Computed values

NiY2Ge6 in Amm2, No. 38, (010) slab, 5.9 Å slab
functional: PBEsol
surface energy γ: 1.25 J m-2